{"compound": "BaSn2Te3", "space_group": "P-1", "method": "PET-OMAD-S (machine-learned potential)", "lowest optical phonon at the zone centre (negative if imaginary) [cm⁻¹]": -28.51}
{"compound": "Ca2RhF8", "space_group": "C2/m", "method": "SevenNet-l3i5 (machine-learned potential)", "lowest optical phonon at the zone centre (negative if imaginary) [cm⁻¹]": 86.30}
{"compound": "VCo3Ni3", "space_group": "P63/m", "method": "DFT-PBEsol", "lowest optical phonon at the zone centre (negative if imaginary) [cm⁻¹]": 162.5}
{"compound": "BaAgInP2", "space_group": "C2/m", "method": "PET-OMat-S (machine-learned potential)", "lowest optical phonon at the zone centre (negative if imaginary) [cm⁻¹]": 36.06}
{"compound": "Ca8PtIn2", "space_group": "C2/m", "method": "SevenNet-0 (machine-learned potential)", "lowest optical phonon at the zone centre (negative if imaginary) [cm⁻¹]": 16.15}
{"compound": "Ga6SbAs5", "space_group": "P31m", "method": "DFT-PBEsol", "lowest optical phonon at the zone centre (negative if imaginary) [cm⁻¹]": 48.19}
{"compound": "CoPd2", "space_group": "C2/m", "method": "PET-OMat-S (machine-learned potential)", "lowest optical phonon at the zone centre (negative if imaginary) [cm⁻¹]": 63.47}
{"compound": "SrZnGa", "space_group": "Imm2", "method": "PET-MAD-S 1.6 (machine-learned potential)", "lowest optical phonon at the zone centre (negative if imaginary) [cm⁻¹]": 48.34}